{"formula": "Co2CrS4", "sg": "P-42m", "xc": "optPBE-vdW", "near-Fermi-level density of states (DOS, window half-width ≈ 0.4 eV) [states/eV per atom]": 0.755, "spin polarization ratio near the Fermi energy [%]": 19.16, "maximum local spin moment [μB]": 0.759}
{"formula": "Ca2RhPd3Ge4", "sg": "P-4m2", "case": "Li substituting for Pd (5-fold site), 8.33% Li", "xc": "DFT (PBEsol)", "near-Fermi-level density of states (DOS, window half-width ≈ 0.4 eV) [states/eV per atom]": 0.436}
{"formula": "Al3GaIn2Se6", "sg": "Cm", "xc": "PET-OMAD-S+D3(BJ) (machine-learned potential)", "volume per atom [Å³ per atom]": 24}
{"formula": "antiperovskite La3InO", "sg": "Pm-3m", "case": "neutral La vacancy, 40-atom cell, from the pure elements", "xc": "AM05", "remark": "doubtful: it includes the strain energy of another functional's geometry", "defect formation enthalpy ΔH_f [eV]": 1.9}